First-principles data

Crystal	Space group	Case	Functional	Remark	Result
HfZr5C4	C2/m	interstitial He	r2SCAN meta-GGA	-	binding energy of one added He atom -2.08 eV; volume that one added He atom takes up 4.9 Å³; change of the cell's net moment with one He atom added 0.00 μB
Cu4Si	I4/m	He_i defect	r2SCAN meta-GGA	-	binding energy of one added He atom -3.85 eV; volume that one added He atom takes up 13.2 Å³; change of the cell's net moment with one He atom added 0.00 μB
Ag3Mg5	I4/mcm	He_i defect	r2SCAN meta-GGA	in a cell of 16 atoms, sensitive to the k-mesh	binding energy of one added He atom -2.03 eV
Ti3SiN2	P63/mmc	interstitial He	r2SCAN meta-GGA	-	binding energy of one added He atom -3.84 eV; volume that one added He atom takes up 6.7 Å³; change of the cell's net moment with one He atom added 0.00 μB
VP4	C2/c	He_i defect	r2SCAN meta-GGA	-	binding energy of one added He atom -1.58 eV; volume that one added He atom takes up 8.6 Å³; change of the cell's net moment with one He atom added 0.00 μB
L12 ZrAl3	Pm-3m	interstitial He	r2SCAN meta-GGA	-	binding energy of one added He atom -2.66 eV; volume that one added He atom takes up 8.3 Å³; change of the cell's net moment with one He atom added 0.00 μB
Nb3SiC	Cmcm	He_i defect	r2SCAN meta-GGA	-	binding energy of one added He atom -4.09 eV; volume that one added He atom takes up 5.0 Å³; change of the cell's net moment with one He atom added 0.00 μB
ZrAl4C4	P-3m1	interstitial He	r2SCAN meta-GGA	-	binding energy of one added He atom -1.84 eV; volume that one added He atom takes up 3.1 Å³; change of the cell's net moment with one He atom added 0.00 μB
ordered Sc1.5In0.5N	P6_3/mmc	He_i defect	r2SCAN meta-GGA	-	binding energy of one added He atom -2.25 eV; volume that one added He atom takes up 5.0 Å³; change of the cell's net moment with one He atom added 0.00 μB
Al2Hf5C3	R-3m	He_i defect	r2SCAN meta-GGA	-	binding energy of one added He atom -1.74 eV; volume that one added He atom takes up 4.4 Å³; change of the cell's net moment with one He atom added 0.00 μB
NbZrC2	R-3m	He_i defect	r2SCAN meta-GGA	-	binding energy of one added He atom -4.72 eV; volume that one added He atom takes up 5.1 Å³; change of the cell's net moment with one He atom added 0.00 μB
orthorhombic Co2Si	-	He_i defect	r2SCAN meta-GGA	-	binding energy of one added He atom -5.06 eV; volume that one added He atom takes up 10.3 Å³; change of the cell's net moment with one He atom added 0.74 μB